DFT results

| crystal | space group | system | functional | result |
|---|---|---|---|---|
| BaSrNH | R3m, No. 160 | - | r2SCAN+rVV10 | formation energy -0.76 eV per atom |
| Ba<sub>2</sub>CdI<sub>3</sub>Br<sub>3</sub> | P31m, No. 157 | - | r2SCAN+rVV10 | formation energy -1.74 eV per atom |
| MgZnB<sub>2</sub>O<sub>5</sub> | P-1, No. 2 | - | DFT (r2SCAN) | density 3.70 g/cm³; energy above competing phases 23 meV/atom; cohesive energy 5.81 eV/atom |
| potassium molybdenum sulfide (KMo<sub>6</sub>S<sub>6</sub>) | P-6, No. 174 | - | r2SCAN+rVV10 | density 4.77 g/cm³; energy above competing phases 73 meV/atom; cohesive energy 5.04 eV/atom; states at Fermi level 0.28 per eV per atom |
| SrCa<sub>7</sub>Pd<sub>2</sub> intermetallic | Fm-3m, No. 225 | compare: mixture | BEEF-vdW against the same mixture | energy in BEEF-vdW above the mixture of its competing phases 44 meV per atom |
| copper zinc oxide (Cu<sub>2</sub>ZnO<sub>4</sub>) | I4<sub>1</sub>/amd, No. 141 | - | DFT (r2SCAN) | theoretical band gap 0.66 eV |
| Hf2Ti3Ta | P-6m2 | - | DFT (r2SCAN) | density 9.85 g/cm³; cohesive energy 5.75 eV/atom; states at Fermi level 0.88 per eV per atom |
| sodium thallium antimonide (Na<sub>3</sub>Tl<sub>5</sub>Sb) | P6<sub>3</sub>/mcm, No. 193 | - | DFT (r2SCAN) | share of sunlight that a flat surface absorbs 29 %; plasmonic quality −ε1/ε2 at 300 nm 2.06; reflectance at 300 nm 72 %; transmittance of daylight through a film 10 nm thick 24 %; contrast of the reflectance between polarisations at 300 nm 14 points; ratio of the second-greatest to the greatest of the three principal plasma energies 0.80 |